Computed values

* reaction [Ge(C2H4NO2)(OH)3(H2O)](aq) ⇌ [Ge(C2H4NO2)(OH)4]⁻(aq) + H⁺(aq), ligand, in any protonation state: glycinate: r2SCAN-D4/SMD//B3LYP-D4 with no outer waters and a literature proton hydration energy (remark: the same calculation in ωB97M-V/SMD missed its lab check; the method's mean absolute error on like measurements is 4.0 log units) pKa at 25 °C 5.3
* aqueous-phase reaction Zn(C6H4O2)(H2O)4 → Zn(C6H4O2)(OH)(H2O)⁻ + 2 H2O + H⁺, ligand, in any protonation state: catecholate: ωB97M-V/C-PCM//B3LYP-D4 with no outer waters and a literature proton hydration energy (remark: the same calculation in ωB97M-V/SMD missed its lab check) pKa at 25 °C 6.7
* the aqueous equilibrium [RuF4(H2O)2]⁻ ⇌ [RuF4(OH)(H2O)]²⁻ + H⁺: LC-ωPBE-D3(BJ)/SMD//B3LYP-D4 with no outer waters and a literature proton hydration energy (remark: the same calculation in ωB97M-V/SMD missed its lab check; the method's mean absolute error on like measurements is 4.1 log units) pKa at 25 °C 12.7
* the aqueous equilibrium [Hg(OH)(H2O)2]⁺ ⇌ [Hg(OH)2(H2O)] + H⁺: r2SCAN-D4/SMD//B3LYP-D4 with no outer waters and a literature proton hydration energy (remark: the same calculation in ωB97M-V/SMD missed its lab check; the method's mean absolute error on like measurements is 4.0 log units) pKa at 25 °C -2.6
* the aqueous equilibrium [Si(C2HO4)(OH)3(H2O)] ⇌ [Si(C2O4)(OH)3]⁻ + H2O + H⁺, ligand, in any protonation state: oxalate: PBE0-D3(BJ)/SMD//B3LYP-D4 with no outer waters and a literature proton hydration energy (remark: the same calculation in ωB97M-V/SMD missed its lab check; the method's mean absolute error on like measurements is 4.1 log units) pKa at 25 °C -5.5
* reaction [Zr(OH)4(H2O)2](aq) ⇌ [Zr(OH)5(H2O)]⁻(aq) + H⁺(aq): ωB97M-V/SMD//B3LYP-D4 with 12 explicit outer waters (remark: this method missed its lab check; the method's mean absolute error on like measurements is 1.6 log units) pKa at 25 °C 7.3, standard Gibbs energy of reaction at 25 °C 41.8 kJ/mol
* the aqueous equilibrium [Ga(NH3)3(H2O)3]³⁺ ⇌ [Ga(NH3)3(OH)(H2O)2]²⁺ + H⁺: LC-ωPBE-D3(BJ)/SMD//B3LYP-D4 with no outer waters and a literature proton hydration energy (remark: the same calculation in ωB97M-V/SMD missed its lab check; the method's mean absolute error on like measurements is 4.1 log units) pKa at 25 °C 0.8
* the aqueous equilibrium [Zn(C3H4N2)(H2O)5]²⁺ ⇌ [Zn(C3H4N2)(OH)(H2O)3]⁺ + H2O + H⁺, ligand, in any protonation state: imidazole: r2SCAN-D4/SMD//B3LYP-D4 with 12 explicit outer waters (remark: the same calculation in ωB97M-V/SMD missed its lab check; the method's mean absolute error on like measurements is 2.6 log units) pKa at 25 °C 5.0